C_O–W_Hf in monoclinic hafnium oxide (charge -2, spin 1, on the O site with 4 Hf at a mean 2.20 Å, about C1 symmetry, nucleus: Hf with 7 O at 2.03 to 2.27 Å, 3.92 Å from the atom with the most spin) was studied in PBEsol on HSE06 geometries (remark: hardly checked against measurements for such a metal; the isotropic part lacks core polarization), where its isotropic ¹⁷⁷Hf hyperfine coupling a equals 7.84 MHz and its axial ¹⁷⁷Hf hyperfine coupling b (A∥ = a + 2b) equals -0.26 MHz.